First-principles data

1. magnesium tetrafluoroborate in #1: r²SCAN+rVV10 formation energy -3.30 eV/atom
2. Nb4CuGeH2 in I422: GGA-PBEsol formation energy -0.33 eV/atom
3. Ti2Se2S in P21/m: r2SCAN meta-GGA formation energy -1.44 eV/atom
4. Sr3Nd2Al2O9 in #139: r²SCAN+rVV10 formation energy -3.42 eV/atom